## GdSn (space group Cmcm)
r²SCAN results
bulk elastic modulus: 68 GPa

## double perovskite RuLuSr2O6
r²SCAN results
remark: without LO-TO splitting
ω_max(Γ): 765 1/cm

## enargite-type Cu3PS4
r2SCAN+rVV10 results
density: 4.29 g/cm3
formation energy with respect to competing phases: -70 meV/atom
cohesive energy (E_coh): 3.91 eV atom⁻¹

## chalcopyrite NaPN2 (space group I-42d)
a model fitted to full electron-phonon transport (PBEsol, on bands fitted to HSE06's, with spin-orbit coupling) results
optimal orientation-averaged n-type S²σ from a model fitted to full e-ph matrix elements: 5.1 μW/(cm K²)

## Cu3Na5HAs4O16 (space group No. 2)
r2SCAN+U results
largest site-resolved magnetic moment: 0.74 Bohr magnetons
magnetic polarization J: 0.00 T
E(lowest non-FM order) − E(FM): -8 meV per magnetic atom

## Al2WV3C2 (space group No. 156)
isotropic Eliashberg theory in r2SCAN results
isotropic Migdal–Eliashberg critical temperature: 0.0 K

## CaCu2Si (space group Pnma)
r²SCAN results
density: 4.90 g/cm3
formation energy with respect to competing phases: 41 meV/atom
cohesive energy (E_coh): 3.94 eV atom⁻¹
density of states at the Fermi level: 0.27 per eV per atom

## Ba5Mg4Zn4 (space group I4/m)
r²SCAN results
E_form: -0.1 eV atom⁻¹

## Al2Tb (space group No. 227)
r²SCAN results
bulk resistivity at room temperature: 45 μΩ·cm

## (100) AlCdAgTe3 surface (space group No. 20)
r²SCAN results
surface energy: 0.3 J m⁻²

## Mg2VN3 (space group Cmc21)
r²SCAN results
V/N: 12 A^3/atom

## Sn2Tb2O7 (space group No. 227)
r²SCAN results
remark: without LO-TO splitting
ω_max(Γ): 744 1/cm

## trigonal SrGe2
phonons alone in r2SCAN, at 300 K results
electron MFP at 300 K (r²SCAN, incl. SOC correction if any): 28.5 nm
ρph(300 K) from r2SCAN with any SOC correction: 56.20 μΩ·cm

## c-In2O3
r2SCAN+rVV10 results
density: 7.10 g/cm3
formation energy with respect to competing phases: -530 meV/atom
cohesive energy (E_coh): 4.68 eV atom⁻¹
measured: density = 7.179 g/cm³ (D5_3), cohesive energy = 4.46 eV per atom (heats of formation)

## LaCu2In2 (space group P4/nmm)
r2SCAN+rVV10 results
density: 7.75 g/cm3
formation energy with respect to competing phases: 38 meV/atom
cohesive energy (E_coh): 3.93 eV atom⁻¹
density of states at the Fermi level: 0.56 per eV per atom

## Nb4SiC2 (space group No. 63)
anisotropic Eliashberg theory in PBEsol results
anisotropic Eliashberg Tc: 0.5 K